Simulation summary

| Formula | Symmetry | System | Functional | Result |
|---|---|---|---|---|
| 10^19.1 cm⁻³ B-doped Si after growth at 1060 °C in 10^−2.5 bar of hydrogen followed by an anneal at 400 °C | - | - | VASP (PBEsol with hybrid band edges) | log₁₀(p/cm⁻³) 19.10; log10 of the compensating charge density in e/cm³ 12.01; log₁₀(solubility/cm⁻³) 19.71; dopant chemical potential relative to saturation -0.274 eV |
| K2HfI6 (0001) | P-3, no. 147 | - | rev-vdW-DF2 | IP 6.24 eV |
| VAl2B4 | R-3m | - | r2SCAN meta-GGA | heat of formation -0.27 eV/atom |
| BaGaSiH | P3m1, no. 156 | face: (0 0 1) | a learned potential, on slabs that it relaxed and DFT didn't | area-weighted surface energy of the Wulff shape (MLIP-relaxed slabs, no DFT relaxation) 0.89 J/m²; surface area share of the dominant form in the equilibrium morphology (slabs relaxed by ML potential, not DFT) 52 %; flatness of the Wulff polyhedron based on surface slabs relaxed only with a machine-learned force field 1.05; Wulff shape elongation (MLIP-relaxed slabs, no DFT relaxation) 1; sphericity Ψ of the Wulff construction from slabs optimized with a machine-learned interatomic potential and not with DFT 0.95; Wulff area fraction of {001} from slabs relaxed with a machine-learned potential and not with DFT 12 % |